ScRh2In (Fm-3m); r2SCAN; incompressibility 166 GPa
OF (C2, monoclinic); r2SCAN+rVV10; incompressibility 10 GPa